Computed values

formula, space group, method, remark, energy of mixing from PbCl2 and SnCl2 in the P21/m structure [meV/atom]
SnPb3Cl8, "Cm, monoclinic", HSE06, doubtful: it includes the strain energy of another functional's geometry, 2.941